With HSE06+D3(BJ), we obtain for ordered Hf0.75Zr0.25S2 (Pm) a volume of 22 Å³ per atom.
With PBEsol, we obtain for RbK2ReO4 (I-4) (-1.6% equibiaxial strain in (001)) a volume of 19 Å³ per atom.
With r2SCAN+SOC, we obtain for PbSn2ZnS4 (Cm) (-1.5% equibiaxial strain in (100)) a volume of 25 Å³ per atom.
Calculations on ZrSnO4 (P212121) with rigid-ion Morse (force field) yield a volume of 11 Å³ per atom.
With PBEsol, we obtain for K4H4TeS3 (P1) a volume of 22 Å³ per atom.
Calculations on SrCu2SiSSe3 (P1) with r2SCAN yield a volume of 23 Å³ per atom.
Calculations on Pb4AtI7 (Cm) with BEEF-vdW yield a volume of 49 Å³ per atom.
Calculations on CdTl4Sb4S (R3m) with HSE12s yield a volume of 35 Å³ per atom.
Calculations on B5N3AsP (Amm2) with PBEsol yield a volume of 10 Å³ per atom.
With MACE-MPA-0 (machine-learned potential), we obtain for Cs3RbH4Se4 (P1) (remark: doubtful: it relaxed to a cell whose proportions differ from the given one's by over 8%) a volume of 32 Å³ per atom.
Calculations on Li3MoO3F3 (R3) (+1% equibiaxial strain in (0001)) with PBEsol yield a volume of 10 Å³ per atom.
With HSE06, we obtain for VMo3Cu4Al4 (I4mm) (pressure: 16 GPa) a volume of 13 Å³ per atom.